Calculated properties

Within MACE-MPA-0 (machine-learned potential), GdYbAl2O6 in P-3m1 is found to have a K0 of 137 GPa. In experiments on Ag (Fm-3m), the bulk modulus is 104 GPa (300 K). hcp Ag was studied in r2SCAN, where its K0 equals 104 GPa. Measurements on BAs (F-43m) find a bulk modulus of 148 GPa (cubic). c-BAs was studied in rev-vdW-DF2, where its K0 equals 134 GPa. Within PBEsol, Li5MoNAs2 in P4/mmm is found to have a K0 of 79 GPa. Within PBEsol, ordered ZnIn0.5Al1.5O4 in R-3m is found to have a K0 of 181 GPa. Zr2AuCuSi4 in P-4m2 was studied in PET-MAD-S 1.6 (machine-learned potential), where its K0 equals 122 GPa. Within PBEsol, InBPSb in R3m is found to have a K0 of 77 GPa. Within PET-MAD-S 1.6+D3(BJ) (machine-learned potential), Sb2STe2 in P3m1 is found to have a K0 of 35 GPa. Within PBE, W3CP2 in R32 is found to have a K0 of 272 GPa. Cu2AgAl in Fm-3m was studied in MACE-MPA-0 (machine-learned potential), where its K0 equals 115 GPa. ordered Sn0.3Si0.2Ge0.5 in R3m was studied in GFN1-xTB (tight binding), where its K0 equals 63 GPa. ordered AlP0.5As0.25Sb0.25 in P-42m was studied in PBEsol, where its K0 equals 73 GPa. ZrSnS4 in P2/m was studied in PET-MAD-S 1.6+D3(BJ) (machine-learned potential), where its K0 equals 35 GPa. As measured, Ge (Fd-3m) has a bulk modulus of 76 GPa (isotropic aggregate from single-crystal data). Within MACE-MPA-0 (machine-learned potential), diamond-cubic Ge in Fd-3m is found to have a K0 of 73 GPa. Experiment gives KF (Fm-3m) a bulk modulus of 31.8 GPa (cubic, single crystal, 295 K, derived from single-crystal elastic constants). NaCl-type KF was studied in LDA, where its K0 equals 44 GPa. Within PBEsol, TiSi5N8 in F-43m is found to have a K0 of 286 GPa.